Q: What does DD-r²SCAN give for substitutional As on the O site in monoclinic ZrO2 (on the O site with 3 Zr neighbours at a mean 2.09 Å, net spin 0 μB at charge +1 and 1 μB at charge 0, in a metastable form at charge +1) (remark: it has rearranged away from the named sites; a lower electronic state was found; one charge is never the lowest (negative U); such values missed their lab check)?
A: The E_em^vert (e⁻ capture, initial q = +1) is 0.42 eV and the vertical absorption energy for exciting an electron from the defect at charge 0 to the conduction band is 3.85 eV.

Q: What does r²SCAN give for a pair made of N at a substitutional site and an interstitial Ni atom in c-Si (net spin 1 μB at charge 0 and 0 μB at charge -1) (remark: such energies were too low in their lab check)?
A: The E_em^vert (e⁻ capture, initial q = 0) is 0.35 eV, the vertical absorption energy for exciting an electron from the defect at charge -1 to the conduction band is 0.56 eV, the classical (Franck-Condon) emission energy for radiative hole capture at charge -1 is 0.21 eV and the E_abs for hole photoemission to the valence band from q = 0 (vertical) is 0.42 eV.

Q: What does DD-r²SCAN give for interstitial B in BN in F-43m (net spin 1 μB at charge +2 and 0 μB at charge +1) (remark: one charge is never the lowest (negative U); such values missed their lab check)?
A: The E_em^vert (e⁻ capture, initial q = +2) is 2.19 eV, the vertical absorption energy for exciting an electron from the defect at charge +1 to the conduction band is 6.33 eV, the classical (Franck-Condon) emission energy for radiative hole capture at charge +1 is 0.35 eV and the E_abs for hole photoemission to the valence band from q = +2 (vertical) is 4.49 eV.

Task: estimate the DD-r²SCAN result for Si on Hf's site next to W on Hf's site in monoclinic HfO2 in P21/c (net spin 2 μB at charge -2 and 1 μB at charge -3, in a metastable form at charge -2) (remark: the pair isn't bound at some charges; the host also self-traps holes; such values missed their lab check).
Answer: classical (Franck-Condon) emission energy for radiative hole capture at charge -3 5.09 eV

Q: What does HISS give for substitutional N on the O site in zircon-type ZrSiO4 (net spin 1 μB at charge +2 and 0 μB at charge +1, in a metastable form at charge +1) (remark: one charge is never the lowest (negative U); the same atoms are lower as another defect; such values missed their lab check)?
A: The E_em^vert (e⁻ capture, initial q = +2) is 3.90 eV, the vertical absorption energy for exciting an electron from the defect at charge +1 to the conduction band is 6.65 eV, the classical (Franck-Condon) emission energy for radiative hole capture at charge +1 is 0.77 eV and the E_abs for hole photoemission to the valence band from q = +2 (vertical) is 3.51 eV.

Task: estimate the HSE06 result for interstitial O in cubic Y2O3 in Ia-3, no. 206 (net spin 1 μB at charge -1 and 0 μB at charge -2) (remark: one charge is never the lowest (negative U); such energies were too low in their lab check).
Answer: E_em^vert (e⁻ capture, initial q = -1) 2.30 eV and vertical absorption energy for exciting an electron from the defect at charge -2 to the conduction band 5.25 eV

Task: estimate the HSE06 result for substitutional N on the O site in rutile GeO2 (net spin 1 μB at charge +2 and 0 μB at charge +1, in a metastable form at charge +2) (remark: one charge is never the lowest (negative U); such energies were too low in their lab check).
Answer: E_em^vert (e⁻ capture, initial q = +2) 1.05 eV and E_abs for hole photoemission to the valence band from q = +2 (vertical) 2.72 eV

Q: What does HISS give for Ge on Ga's site next to a vacancy of Ga in wurtzite GaN in P63mc (net spin 3 μB at charge +1 and 2 μB at charge 0) (remark: the spin is unsure; such values missed their lab check)?
A: The E_em^vert (e⁻ capture, initial q = +1) is 1.91 eV, the vertical absorption energy for exciting an electron from the defect at charge 0 to the conduction band is 3.35 eV, the classical (Franck-Condon) emission energy for radiative hole capture at charge 0 is 0.71 eV and the E_abs for hole photoemission to the valence band from q = +1 (vertical) is 2.15 eV.

Task: estimate the DD-r²SCAN result for substitutional S on the O site in ZrHfO4 in Pc, no. 7 (on the O site with 2 Hf + 2 Zr neighbours at a mean 2.19 Å, net spin 0 μB at charge +4 and 1 μB at charge +3, in a metastable form at charge +3) (remark: it has rearranged away from the named sites; one charge is never the lowest (negative U); an unsure charge correction; such values missed their lab check).
Answer: E_em^vert (e⁻ capture, initial q = +4) 0.96 eV and vertical absorption energy for exciting an electron from the defect at charge +3 to the conduction band 6.03 eV

Q: What does HSE06 give for substitutional Cr on the Ti site in rutile (TiO2) (net spin 0 μB at charge +2 and 1 μB at charge +1) (remark: a lower electronic state was found; depends on the cell's size; such energies were too low in their lab check)?
A: The E_em^vert (e⁻ capture, initial q = +2) is 1.82 eV.

Task: estimate the HISS result for a pair made of substitutional Ti on the Si site and a N vacancy in beta-Si3N4 (on the N site with 3 Si neighbours at a mean 1.73 Å, net spin 0 μB at charge -1 and 1 μB at charge -2, in a metastable form at charge -2) (remark: such values missed their lab check).
Answer: E_em^vert (e⁻ capture, initial q = -1) 1.43 eV, vertical absorption energy for exciting an electron from the defect at charge -2 to the conduction band 2.77 eV, classical (Franck-Condon) emission energy for radiative hole capture at charge -2 3.85 eV and E_abs for hole photoemission to the valence band from q = -1 (vertical) 5.20 eV

Task: estimate the HSE06 result for C on O's site next to a vacancy of O in alpha-quartz SiO2 in P3221 (net spin 1 μB at charge +3 and 0 μB at charge +2, in a metastable form at charge +2) (remark: one charge is never the lowest (negative U); the pair isn't bound at some charges; an unsure charge correction; such energies were too low in their lab check).
Answer: E_em^vert (e⁻ capture, initial q = +3) 3.43 eV and E_abs for hole photoemission to the valence band from q = +3 (vertical) 4.40 eV

Q: What does DD-r²SCAN give for substitutional N on the O site in A-La2O3 (net spin 1 μB at charge +4 and 2 μB at charge +3, in a metastable form at charge +4) (remark: may be a broken-symmetry spin state; one charge is never the lowest (negative U); such values missed their lab check)?
A: The E_em^vert (e⁻ capture, initial q = +4) is 4.22 eV.

Q: What does r²SCAN give for interstitial Si in 3C-SiC in F-43m (net spin 1 μB at charge +1 and 0 μB at charge 0) (remark: one charge is never the lowest (negative U); such energies were too low in their lab check)?
A: The E_em^vert (e⁻ capture, initial q = +1) is 0.34 eV, the vertical absorption energy for exciting an electron from the defect at charge 0 to the conduction band is 0.88 eV, the classical (Franck-Condon) emission energy for radiative hole capture at charge 0 is 0.84 eV and the E_abs for hole photoemission to the valence band from q = +1 (vertical) is 1.38 eV.

Q: What does HISS give for substitutional Br on the O site in β-Ga2O3 in C2/m, no. 12 (on the O site with 3 Ga neighbours at a mean 1.91 Å, net spin 1 μB at charge +2 and 0 μB at charge +1) (remark: one charge is never the lowest (negative U); such values missed their lab check)?
A: The E_em^vert (e⁻ capture, initial q = +2) is 3.13 eV.

Q: What does DD-r²SCAN give for a pair made of substitutional Ga on the Al site and an O vacancy in corundum (Al2O3) (net spin 1 μB at charge +1 and 0 μB at charge 0) (remark: one charge is never the lowest (negative U); such values missed their lab check)?
A: The E_em^vert (e⁻ capture, initial q = +1) is 3.82 eV, the vertical absorption energy for exciting an electron from the defect at charge 0 to the conduction band is 7.66 eV, the classical (Franck-Condon) emission energy for radiative hole capture at charge 0 is 2.49 eV and the E_abs for hole photoemission to the valence band from q = +1 (vertical) is 6.33 eV.

Q: What does HSE06 give for substitutional Ti on the Si site in sinoite (Si2N2O) (net spin 2 μB at charge -2 and 1 μB at charge -3, in a metastable form at charge -2) (remark: one charge is never the lowest (negative U); such energies were too low in their lab check)?
A: The E_em^vert (e⁻ capture, initial q = -2) is 1.45 eV, the vertical absorption energy for exciting an electron from the defect at charge -3 to the conduction band is 3.79 eV, the classical (Franck-Condon) emission energy for radiative hole capture at charge -3 is 2.81 eV and the E_abs for hole photoemission to the valence band from q = -2 (vertical) is 5.15 eV.

Task: estimate the r²SCAN result for Ag on Al's site in wurtzite AlN in P63mc (net spin 1 μB at charge -1 and 0 μB at charge -2) (remark: such energies were too low in their lab check).
Answer: E_em^vert (e⁻ capture, initial q = -1) 2.21 eV, vertical absorption energy for exciting an electron from the defect at charge -2 to the conduction band 3.41 eV, classical (Franck-Condon) emission energy for radiative hole capture at charge -2 1.50 eV and E_abs for hole photoemission to the valence band from q = -1 (vertical) 2.69 eV

Task: estimate the DD-r²SCAN result for substitutional Cr on the Zn site in zincblende ZnS (net spin 4 μB at charge 0 and 5 μB at charge -1) (remark: such values missed their lab check).
Answer: E_em^vert (e⁻ capture, initial q = 0) 0.73 eV, vertical absorption energy for exciting an electron from the defect at charge -1 to the conduction band 1.29 eV, classical (Franck-Condon) emission energy for radiative hole capture at charge -1 2.65 eV and E_abs for hole photoemission to the valence band from q = 0 (vertical) 3.21 eV